Calculated properties

When Nb2Ni (space group I4/mcm) is calculated with HSE12, the C33 is 356.9 GPa, the C44 is 73.08 GPa, the Voigt-Reuss-Hill Poisson ratio ν_VRH is 0.378, the aggregate compressional wave velocity V_P is 5.737 km/s, the v_t (polycrystal) is 2.545 km/s and the Debye temperature derived from elastic moduli is 343.9 K.
We ran B1WC on CaAgPO4 (space group No. 82) and found that its mean atomic volume is 16.2 A^3/atom.